- bare a-InGaZnO$_4$, Cl atom (in a molecule with no bond to the surface; bonded to 2 F) of intact adsorbed ClF3, coverage = 0.86/nm2: r2SCAN ΔSCF on r2SCAN+rVV10 geometries (remark: not checked against measurements; one small patch, and a learned potential made the glass; partly dissociated, with a bond stretched by over 18%; at best metastable, as a reacted form is lower) initial-state part of BE(Cl 2p3/2) − BE(2p3/2 of Cl bonded to 3 F in ClF$_3$ gas) -0.46 eV
- gaseous CH2Cl⁻, singlet, anion of: chloromethyl radical: ωB97X-D3(BJ) centre-to-ligand C–H distance 1.106 angstrom, d(C–Cl) 1.916 angstrom, Cl–C–H valence angle 100 °, angle H-C-H 104 °
- gaseous nBuSH, name: 1-butanethiol: ωB97M-V//ωB97X-D3(BJ) weight of S-centered 3p orbitals in the vertical-ionization hole orbital 89 %, weight of C-centered 2p orbitals in the vertical-ionization hole orbital 6 %, rms radius of the hole orbital for vertical ionization 1.5 angstrom
- CH$_3$CHC(O)CHCHCHCH* + O* -> CH$_3$CHC(O)CHCHCHC* + OH* on Rh (111): RPBE//rev-vdW-DF2 (remark: not checked against measurements) reaction energy for separately adsorbed reactants and products 0.20 eV
- polar orthorhombic (Pca21) Hf0.5Zr0.5O2 with Ga on 6.25% of the cation sites and compensating vacancies on 1.56% of the O sites, stress-free, one quasi-random Hf15Zr15Ga2O63 cell: r2SCAN+rVV10 mean static relative permittivity at constant strain 24.6, long-axis (a) static dielectric constant, strain-clamped 20.2, constant-strain static dielectric constant, b-axis component 25.2, static dielectric constant along the polar c axis at fixed strain 28.3
- Sb–Os pair (neutral atoms, isolated), zero of energy at infinitely separated atoms, lowest electronic state obtained: scalar-relativistic PBE0 (remark: not checked against measurements) two-body interaction energy at 0.4 Å separation 8414.9 eV, two-body interaction energy at 0.45 Å separation 5835.4 eV, two-body interaction energy at 0.5 Å separation 4181.6 eV, two-body interaction energy at 0.6 Å separation 2302.9 eV, two-body interaction energy at 0.7 Å separation 1321.3 eV, two-body interaction energy at 0.8 Å separation 779.8 eV
- 4H-SiC, point defect Li$_\text{C}$, 4H, C k site, -1 charge state, off-center Li, resembling a vacancy–interstitial pair: PBEsol (remark: from a small supercell, whose images affect the defect strongly) distance r(Li–Si) to the 3rd nearest of the Si atoms adjacent to Li or to its site before relaxation 2.20 angstrom, stretching constant k(Li–Si) for the 3rd nearest Si among atoms neighboring Li or its starting site 5.5 eV/Å², lithium–silicon separation for the 4th to 6th nearest Si atoms in the combined coordination environment of Li and its original site 2.43 angstrom, Li–Si stretching force constant for the 4th to 6th nearest Si among the neighbors of Li and of its initial site 2.9 eV/Å², Li–Si distance (7th nearest Si among the neighbors of Li and of its original site) 2.81 angstrom, Li–Si bond-stretching force constant (7th closest Si atom among the neighbours of Li and of its original site) 0.8 eV/Å²
- SiO$_2$-covered Si(001) (model #3), Si atom (bonded to 4 O at 1.60 to 1.63 Å; 1.1 Å into the amorphous SiO2 from the interface) in a stack: r2SCAN ΔSCF on HSE06 geometries (remark: atoms' shifts narrowly missed their lab check; one small model of the interface; the frozen core made Si's shifts 12% too large in test molecules; includes this model's interface dipole) Si 2p core-level shift with respect to the mean binding energy in the silicon interior 3.69 eV